DFT results

Compound & Space group & System & measured & Method & Result \\
\hline
Cu$_{2}$CdIn$_{2}$Se$_{5}$ & No. 20 & temperature: 300 & - & DFT-HSE06 & κ$_{L}$,c (300 K, BTE, HSE06) 5.16 W/(m·K) \\
NbRhP & No. 62 & - & - & DFT-PBEsol & ω$_{ln}$ 11.4 meV; clean-limit London penetration depth 95 nm; intrinsic coherence length ξ$_{0}$ 22 nm; superconducting gap variation over the Fermi surface 42 %; λ × mean-squared phonon energy 323 meV² \\
NiPtSi$_{2}$ & No. 26 & - & - & DFT-r2SCAN & density 9.56 g/cm3; decomposition energy ΔE$_{d}$ (compound minus competing phases) 8 meV/atom; atomisation energy per atom 5.50 eV atom⁻¹; electronic DOS g(E$_{F}$) 0.22 per eV per atom \\
B20 MnSi & - & - & ordered moment 0.4 μB (cubic B20, for Mn, helimagnetic ordered state), saturation magnetisation 0.205 T (B20, bulk) & DFT-r2SCAN & largest atomic magnetic moment 2.19 μ_B; net magnetization 1.00 T; unsigned degree of spin polarisation at E$_{F}$ 67 %; energy by which FM order is favored over the best competing order 59 meV per magnetic atom \\